Computed values

- Al_1 on Cu(111): r2SCAN+rVV10 (remark: this method missed its lab check on metal adatoms) energy of adsorption from the free atom (negative for stable adsorption) -3.330 eV
- single Ru adatom on C-covered Co(0001) (θ_C = 0.25 ML): r2SCAN+rVV10 (remark: this method missed its lab check on metal adatoms; the adatom is metastable, as it's lower once it enters or rearranges the surface; the added element's arrangement is assumed) energy of adsorption from the free atom (negative for stable adsorption) -6.705 eV